DFT results

Crystal	Case	Theory	Remark	ΔETS relative to the clean surface (gas-phase reference for both) [eV]
surface reaction HCOOH* → CHOH* + O* over Ru(0001) at a Me-amd coverage of 3.1 per nm²	1.59 nm² cell, Me-amd: N,N'-dimethylacetamidinate	rev-vdW-DF2	this method missed its lab check on clean surfaces' barriers; it binds differently on the clean surface; the clean surface's cell may differ in width	0.62
reaction Ir(C2H4)2(Cp)* → Ir(C2H4)(Cp)* + C2H4* on Ir(211) precovered with 7.7 O per nm²	1.82 nm² cell	rev-vdW-DF2	this method missed its lab check on clean surfaces' barriers; the clean surface was searched harder than the layer; it binds differently on the clean surface; the clean surface's value is doubtful	3.56
surface reaction H2O2* → OOH* + H* over Rh(111) at a Me-amd coverage of 2.5 per nm²	1.57 nm² cell, Me-amd: N,N'-dimethylacetamidinate	r2SCAN+rVV10//rev-vdW-DF2	the same calculation in rev-vdW-DF2 missed its lab check on clean surfaces' barriers; the slab's lower magnetic state isn't used; a reactant or product has no intact minimum; the clean surface's value is doubtful; the clean surface's cell may differ in width	-0.11
CH3CH2OH* → CH3CHOH* + H* on Mo(110) precovered with 4.5 N(CH3)2/nm²	1.12 nm² cell	rev-vdW-DF2	this method missed its lab check on clean surfaces' barriers; the layer rearranges into a higher form than its reference, and a lower one may exist; it binds differently on the clean surface	0.72